{"compound": "fluorinated wurtzite ZnO(10-10), with 11.9 F per nm²", "system": "surface Zn atom (bonded to O and 2 F, and to N of the adsorbate; 0.2 Å below the adsorbate-free surface's top heavy atom) beside intact adsorbed pyridine, coverage 0.75 per nm²", "method": "r²SCAN+rVV10", "remark": "the surface is metastable, as it has a lower form; a bond of the surface opens", "bonded Zn–O distance [Å]": 1.89, "shortest Zn–F bond length [Å]": 1.93, "longest Zn–F bond length [Å]": 1.97, "Zn(surface)-N(adsorbate) bond distance [Å]": 2.01}